DFT-HSE06 gives a (110) film of YScAgCu (about 10 Å thick) a density of states N(E) averaged over approximately E_F ± 0.2 eV of 0.676 states/eV per atom.
DFT-r2SCAN predicts that Cd2SeTe (P3m1) has an a-axis length of 4.487 Å and a unit-cell parameter c of 7.339 Å.
DFT (LDA) gives a (101)-oriented tetragonal RhSn2 surface (I4/mcm, tetragonal) (10.6 Å film) a density of states N(E) averaged over approximately E_F ± 0.2 eV of 0.579 states/eV per atom.
B1WC predicts that Tl substituting for Ga in MgGa2SnAs4 (I-42m) (1 in 8) has a calculated max. energy gap near E_F of 0.911 eV and a calculated HOMO-LUMO energy gap ΔE_HL of 0.911 eV.
As measured, undoped GaS (P63/mmc) has a band gap of 2.5 eV. DFT-HSE06 predicts that a Mn atom occupying a Ga lattice site in beta-GaS (1 in 16) has a calculated max. energy gap near E_F of 1.250 eV, a calculated HOMO-LUMO energy gap ΔE_HL of 0.600 eV, a total spin moment m_s of the cell of 4 Bohr magnetons and a largest on-site spin moment of 4.116 Bohr magnetons.
DFT-HSE06 gives a N atom occupying an O lattice site in trigonal LaZrSbO6 (P312, trigonal) (5.56% N) an a-axis length of 5.426 Å, a unit-cell parameter c of 5.157 Å, a mean distance between the dopant and its 2 nearest neighbours of 2.134 Å and a relative change in volume per atom of 0.854 %.
DFT-r2SCAN predicts that a (10-10)-oriented hexagonal BaY3Ru surface (P63/mmc, hexagonal) (13.4 Å film) has a density of states N(E) averaged over approximately E_F ± 0.2 eV of 1.168 states/eV per atom.
DFT-HSE06 predicts that the (101) surface of Ru2CoAl3 (P4/mmm) (8.4 Å film) (remark: doubtful: the cells may be in different spin or electronic states, so their differences needn't come from the stated change) has a density of states N(E) averaged over approximately E_F ± 0.2 eV of 0.229 states/eV per atom.